[vdW-DF-C09] LaLuO3 (lanthanum lutetium oxide) [P3m1], (11-20) biaxial strain, ε = +0.8%: hole mass (harmonic mean over directions) = 1.078 m_e
[SevenNet-l3i5 (machine-learned potential)] Ba6TiO8 (barium titanium oxide) [Fm-3m]: energy of formation = -2.60 eV/atom
[vdW-DF3-opt1] Ni2GeS4 [Fd-3m], (001) biaxial strain, ε = +3%: volume = 16.7 Å³/atom
[DFT (LDA)] PbFI, 2D sheet: electron affinity = 4.53 eV
[hybrid DFT (HSE06)] Na6Si2O7 [P2/c], +2% biaxial strain in the (001) plane: computed band gap = 4.99 eV
[DFT (PBEsol)] Na2FeBr4 (sodium iron bromide) [Cmmm], ++− spin pattern (remark: doubtful: the run may have ended in a false, metastable or unconverged electronic or spin state): energy relative to the parallel start = 55.65 meV per Fe atom
[DFT (r2SCAN)] KLiZn3O4 (potassium lithium zinc oxide) [Cm], (001) biaxial strain, ε = +1%: longest distance from K to its first shell of neighbours = 3.014 Å, strain normal to the (001) plane = -1.105 %
[rVV10] C6H2B2Cl2O4 [P-1], at 2 GPa (remark: doubtful): hole mass (harmonic mean over directions) = 1.450 m_e
[DFT (r2SCAN)] SrAuS2 (strontium gold sulfide) [R-3m]: mean distance to the nearest neighbour = 2.421 Å, lattice constant a = 4.627 Å, lattice constant c = 21.41 Å, mean distance from the S site to its first shell of neighbours = 2.233 Å
[DFT (PBEsol)] Zr4B3C [Pm-3m]: Poisson's ratio (Hill average) = 0.255, longitudinal speed of sound in a polycrystal = 7.324 km/s, transverse speed of sound in a polycrystal = 4.201 km/s, elastic Debye temperature = 577.7 K
[WC] Mn2Ge (manganese germanide) [P63/mmc]: density of states within about 0.2 eV of the Fermi level = 0.948 states/eV per atom, spin polarisation near the Fermi level = -20.00 %, largest spin moment on one atom = 2.078 μB
[r²SCAN+D3(BJ)] C12H18P2O5 [P1], external pressure of 1.5 GPa: mean electron mass = 2.05 m_e